Simulation summary

Mg at the symmetric [1-100] tilt grain boundary with (11-21) boundary plane in hcp Ru, one impurity atom per 0.84 nm² | r²SCAN (remark: not checked against measurements; the host has moments that may be an artifact) | free-surface segregation energy from a substitutional site in bulk Ru (negative if bound) (solute left where the cleavage finds it) -1.79 eV